Y5Sb4Se (Immm)
functional: r2SCAN+rVV10
mean Bader charge (Y): 1.74 e
mean Bader charge (Sb): -1.79 e
mean Bader charge (Se): -1.52 e

EuRhSi3 (No. 107)
functional: DFT-r2SCAN
mean Bader charge (Eu): 1.37 e
mean Bader charge (Rh): -1.53 e
mean Bader charge (Si): 0.05 e

Sr3Ag4Sn2 (No. 12)
functional: DFT-r2SCAN
colour CIELAB (L*): 80
colour CIELAB (a*): -2
colour CIELAB (b*): 6
colour CIELAB (C*): 6

PbCo2Cl6 (No. 12)
functional: r2SCAN+U+rVV10 shifted to the HSE06 gap
onset of direct absorption at 1 per μm: 4.00 eV
computed onset above band gap: 0.10 eV
onset of direct absorption at 10 per μm: 4.31 eV
direct absorption at 589 nm: 0.00 per μm
efficiency of an ideal solar cell 0.5 μm thick by direct absorption: 0.0 %

C7H6AgF3N2O2 (No. 2)
functional: r2SCAN+rVV10
shear modulus: 7.5 GPa
Young's modulus: 20.1 GPa
Poisson ratio: 0.34
density: 2.45 g/cm³
hydrostatic bulk modulus: 19.9 GPa
universal anisotropy index: 1.8

BaYIn (No. 129)
functional: DFT-r2SCAN
resistivity times mean free path along worst axis: 219 ×10⁻¹⁶ Ω m²

Li2PtGa2 (No. 166)
functional: DFT-r2SCAN
plasma frequency: 7.13 eV
rms Fermi velocity: 10.6 ×10⁵ m/s
resistivity times mean free path: 10.5 ×10⁻¹⁶ Ω m²
lowest plasma frequency: 5.60 eV
highest plasma frequency: 7.78 eV
resistivity times mean free path along best axis: 8.90 ×10⁻¹⁶ Ω m²

Pu3Au4Al2 (No. 12)
functional: DFT-r2SCAN
electrons per atom (filled shells, Pu 6d): 2.4
band centre from the Fermi level (filled shells, Pu 6d): -3.06 eV
electrons per atom (filled shells, Pu 5f): 5.4
band centre from the Fermi level (filled shells, Pu 5f): -1.02 eV
electrons per atom (filled shells, Au 5d): 9.5
band centre from the Fermi level (filled shells, Au 5d): -5.24 eV